Calculated properties

We ran SCAN on Cs2NaAgF6 (I4/mmm, no. 139) (remark: doubtful: the cell and its end members may not have kept one structure) and found that its CsAgF3–CsNaF3 mixing energy (I4/mcm endmembers as reference) is -169.4 meV per atom.